TaPt (space group P4/nmm)
functional: DFT (PBEsol)
bulk resistivity at room temperature: 15.4 micro-ohm cm

Ta₂GeSi₃ (space group Amm2)
functional: DFT (r2SCAN)
bulk resistivity at room temperature: 10.1 micro-ohm cm
lab value: TaGe0.5Si1.5 (alloy, P6222): resistivity 73 μΩ cm (298 K)